First-principles data

- CoAuZn6 [P4/mmm]: r2SCAN meta-GGA number of electrons in occupied 3d states per Co atom 8.0, band center ε_3d − EF of occupied Co states -2.34 eV, number of electrons in occupied 5d states per Au atom 9.8, band center ε_5d − EF of occupied Au states -5.63 eV, number of electrons in occupied 3d states per Zn atom 10, band center ε_3d − EF of occupied Zn states -8.00 eV
- ordered CoGa₀.₈Al₀.₂ [P4/mmm, #123]: r2SCAN meta-GGA number of electrons in occupied 3p states per Al atom 2.3, band center ε_3p − EF of occupied Al states -4.39 eV
- Y₃Ni₂Ru [P4/mmm, #123]: r2SCAN meta-GGA number of electrons in occupied 4d states per Y atom 2.2, band center ε_4d − EF of occupied Y states -2.12 eV, number of electrons in occupied 3d states per Ni atom 8.9, band center ε_3d − EF of occupied Ni states -1.74 eV, number of electrons in occupied 4d states per Ru atom 7.5, band center ε_4d − EF of occupied Ru states -1.76 eV
- Tl2GeTe5 [P4/mbm]: r²SCAN+rVV10 number of electrons in occupied 6s states per Tl atom 1.9, band center ε_6s − EF of occupied Tl states -5.17 eV, number of electrons in occupied 6p states per Tl atom 1.1, number of electrons in occupied 4s states per Ge atom 1.5, band center ε_4s − EF of occupied Ge states -9.51 eV, number of electrons in occupied 4p states per Ge atom 2.5
- strontium magnesium tungstate [P2₁/c, #14]: r2SCAN meta-GGA number of electrons in occupied 5d states per W atom 3.1, VBM-referenced center of mass of the occupied W 5d partial DOS -4.14 eV, number of electrons in occupied 2p states per O atom 5.1, VBM-referenced center of mass of the occupied O 2p partial DOS -2.05 eV
- Y₈GaAl₂ [C2/m, #12]: r2SCAN meta-GGA number of electrons in occupied 4d states per Y atom 2.0, band center ε_4d − EF of occupied Y states -1.23 eV, number of electrons in occupied 4s states per Ga atom 1.2, band center ε_4s − EF of occupied Ga states -6.40 eV, number of electrons in occupied 4p states per Ga atom 2.5, band center ε_4p − EF of occupied Ga states -1.77 eV
- Mg₄In₅Sn₂ [P2/m, #10]: r2SCAN meta-GGA number of electrons in occupied 5s states per In atom 1.3, band center ε_5s − EF of occupied In states -5.23 eV, number of electrons in occupied 5p states per In atom 2.3, band center ε_5p − EF of occupied In states -3.14 eV, number of electrons in occupied 5s states per Sn atom 1.6, band center ε_5s − EF of occupied Sn states -7.12 eV
- Hf₂Al₃ [P4/m, #83]: r2SCAN meta-GGA number of electrons in occupied 5d states per Hf atom 3.3, band center ε_5d − EF of occupied Hf states -2.06 eV, number of electrons in occupied 3p states per Al atom 2.2, band center ε_3p − EF of occupied Al states -3.23 eV
- Sr₂Au₂Bi [Immm, #71]: r²SCAN+rVV10 number of electrons in occupied 5d states per Au atom 9.8, band center ε_5d − EF of occupied Au states -4.87 eV, number of electrons in occupied 6s states per Bi atom 1.9, band center ε_6s − EF of occupied Bi states -11.25 eV, number of electrons in occupied 6p states per Bi atom 4.3, band center ε_6p − EF of occupied Bi states -2.65 eV
- LaAgGa3 [I-4m2]: r2SCAN meta-GGA number of electrons in occupied 4s states per Ga atom 1.0, band center ε_4s − EF of occupied Ga states -6.89 eV, number of electrons in occupied 4p states per Ga atom 2.2, band center ε_4p − EF of occupied Ga states -3.11 eV
- LaYIr₂P₂O₂ [P4mm, #99]: r2SCAN meta-GGA number of electrons in occupied 5d states per Ir atom 7.8, band center ε_5d − EF of occupied Ir states -4.42 eV, number of electrons in occupied 3p states per P atom 3.5, band center ε_3p − EF of occupied P states -5.40 eV, number of electrons in occupied 2p states per O atom 4.8, band center ε_2p − EF of occupied O states -4.60 eV
- Tl₂SnTe₅ [I4/mcm, #140]: r²SCAN+rVV10 number of electrons in occupied 5s states per Te atom 1.8, band center ε_5s − EF of occupied Te states -11.24 eV, number of electrons in occupied 5p states per Te atom 4.2, band center ε_5p − EF of occupied Te states -2.78 eV
- Y₃Nb₂Al₉ [Immm, #71]: r2SCAN meta-GGA number of electrons in occupied 4d states per Y atom 2.1, band center ε_4d − EF of occupied Y states -1.97 eV, number of electrons in occupied 4d states per Nb atom 4.5, band center ε_4d − EF of occupied Nb states -1.73 eV, number of electrons in occupied 3p states per Al atom 2.2, band center ε_3p − EF of occupied Al states -2.86 eV
- Mo4MnSi3 [I4/mcm]: r2SCAN meta-GGA number of electrons in occupied 4d states per Mo atom 5.4, band center ε_4d − EF of occupied Mo states -2.99 eV, number of electrons in occupied 3d states per Mn atom 5.8, band center ε_3d − EF of occupied Mn states -2.46 eV, number of electrons in occupied 3p states per Si atom 2.8, band center ε_3p − EF of occupied Si states -4.43 eV
- CsCu₂TcBr₈ [C2/m, #12]: r²SCAN+U+rVV10 number of electrons in occupied 5p states per Cs atom 6.0, VBM-referenced center of mass of the occupied Cs 5p partial DOS -7.37 eV, number of electrons in occupied 3d states per Cu atom 9.8, VBM-referenced center of mass of the occupied Cu 3d partial DOS -1.67 eV, number of electrons in occupied 4d states per Tc atom 5.4, VBM-referenced center of mass of the occupied Tc 4d partial DOS -3.02 eV
- Nb₂RhAu [P4/mmm, #123]: r2SCAN meta-GGA number of electrons in occupied 4d states per Nb atom 4.2, band center ε_4d − EF of occupied Nb states -2.28 eV, number of electrons in occupied 4d states per Rh atom 8.1, band center ε_4d − EF of occupied Rh states -3.13 eV, number of electrons in occupied 5d states per Au atom 9.5, band center ε_5d − EF of occupied Au states -5.30 eV
- BaLaSi2 [Cmcm]: r2SCAN meta-GGA number of electrons in occupied 3p states per Si atom 3.1, band center ε_3p − EF of occupied Si states -2.66 eV
- LaRh [Cmcm, #63]: r2SCAN meta-GGA number of electrons in occupied 5d states per La atom 2.1, band center ε_5d − EF of occupied La states -2.07 eV, number of electrons in occupied 4f states per La atom 0.2, band center ε_4f − EF of occupied La states -1.65 eV, number of electrons in occupied 4d states per Rh atom 8.4, band center ε_4d − EF of occupied Rh states -2.06 eV
- BaNiAuP [P4/nmm, #129]: r2SCAN meta-GGA number of electrons in occupied 5p states per Ba atom 6.0, band center ε_5p − EF of occupied Ba states -13.85 eV, number of electrons in occupied 3d states per Ni atom 8.9, band center ε_3d − EF of occupied Ni states -2.36 eV, number of electrons in occupied 5d states per Au atom 9.8, band center ε_5d − EF of occupied Au states -4.41 eV
- V₂GaGe₂ [Cmce, #64]: r2SCAN meta-GGA number of electrons in occupied 3d states per V atom 4.1, band center ε_3d − EF of occupied V states -1.89 eV, number of electrons in occupied 4s states per Ga atom 1.1, band center ε_4s − EF of occupied Ga states -6.87 eV, number of electrons in occupied 4p states per Ga atom 2.2, band center ε_4p − EF of occupied Ga states -4.10 eV
- DyCoO3 [Pnma]: r²SCAN+U number of electrons in occupied 5d states per Dy atom 1.2, VBM-referenced center of mass of the occupied Dy 5d partial DOS -3.15 eV, number of electrons in occupied 3d states per Co atom 7.1, VBM-referenced center of mass of the occupied Co 3d partial DOS -2.19 eV, number of electrons in occupied 2p states per O atom 4.9, VBM-referenced center of mass of the occupied O 2p partial DOS -2.62 eV
- CaFe2O4-type strontium yttrium oxide: r2SCAN meta-GGA number of electrons in occupied 4d states per Y atom 1.2, VBM-referenced center of mass of the occupied Y 4d partial DOS -1.95 eV, number of electrons in occupied 2p states per O atom 5.0, VBM-referenced center of mass of the occupied O 2p partial DOS -1.36 eV
- Y₅In₂Bi [I4/mcm, #140]: r2SCAN meta-GGA number of electrons in occupied 4d states per Y atom 2.0, band center ε_4d − EF of occupied Y states -1.53 eV, number of electrons in occupied 5s states per In atom 1.2, band center ε_5s − EF of occupied In states -5.74 eV, number of electrons in occupied 5p states per In atom 2.6, band center ε_5p − EF of occupied In states -1.70 eV
- HgVCl3 [P-1]: r²SCAN+U+rVV10 number of electrons in occupied 5d states per Hg atom 10, band center ε_5d − EF of occupied Hg states -6.12 eV, number of electrons in occupied 3d states per V atom 3.5, band center ε_3d − EF of occupied V states -2.24 eV, number of electrons in occupied 3p states per Cl atom 5.5, band center ε_3p − EF of occupied Cl states -3.66 eV
- Cu₂HfAl [P6₃/mmc, #194]: r2SCAN meta-GGA number of electrons in occupied 3d states per Cu atom 9.6, band center ε_3d − EF of occupied Cu states -3.89 eV, number of electrons in occupied 5d states per Hf atom 3.3, band center ε_5d − EF of occupied Hf states -2.62 eV, number of electrons in occupied 3p states per Al atom 2.7, band center ε_3p − EF of occupied Al states -3.23 eV
- SrPt(SO₄)₂ [C2/m, #12]: r2SCAN meta-GGA number of electrons in occupied 5d states per Pt atom 8.4, VBM-referenced center of mass of the occupied Pt 5d partial DOS -1.33 eV, number of electrons in occupied 3p states per S atom 1.2, VBM-referenced center of mass of the occupied S 3p partial DOS -7.83 eV, number of electrons in occupied 2p states per O atom 4.9, VBM-referenced center of mass of the occupied O 2p partial DOS -4.71 eV
- Mg₂ZnGa₃ [Fmmm, #69]: r2SCAN meta-GGA number of electrons in occupied 3d states per Zn atom 10, band center ε_3d − EF of occupied Zn states -7.93 eV, number of electrons in occupied 4s states per Ga atom 1.3, band center ε_4s − EF of occupied Ga states -6.79 eV, number of electrons in occupied 4p states per Ga atom 2.9, band center ε_4p − EF of occupied Ga states -3.57 eV
- Ge(SeO3)2 [Pa-3]: r2SCAN meta-GGA number of electrons in occupied 2p states per O atom 4.9, VBM-referenced center of mass of the occupied O 2p partial DOS -2.56 eV
- BaCoNiP₂ [I4̄m2, #119]: r2SCAN meta-GGA number of electrons in occupied 3p states per P atom 4.1, band center ε_3p − EF of occupied P states -4.08 eV
- CaHfAu₄ [P4/mmm, #123]: r2SCAN meta-GGA number of electrons in occupied 5d states per Hf atom 3.1, band center ε_5d − EF of occupied Hf states -3.27 eV, number of electrons in occupied 5d states per Au atom 9.7, band center ε_5d − EF of occupied Au states -4.82 eV
- Mg4RhPd2Au [R-3m]: r2SCAN meta-GGA number of electrons in occupied 4d states per Rh atom 9.0, band center ε_4d − EF of occupied Rh states -2.02 eV, number of electrons in occupied 4d states per Pd atom 9.6, band center ε_4d − EF of occupied Pd states -3.23 eV, number of electrons in occupied 5d states per Au atom 9.8, band center ε_5d − EF of occupied Au states -5.42 eV
- TmCuW₂O₈ [P2/c, #13]: r2SCAN meta-GGA number of electrons in occupied 5d states per Tm atom 1.1, VBM-referenced center of mass of the occupied Tm 5d partial DOS -5.89 eV, number of electrons in occupied 3d states per Cu atom 9.7, VBM-referenced center of mass of the occupied Cu 3d partial DOS -0.81 eV, number of electrons in occupied 5d states per W atom 3.1, VBM-referenced center of mass of the occupied W 5d partial DOS -6.69 eV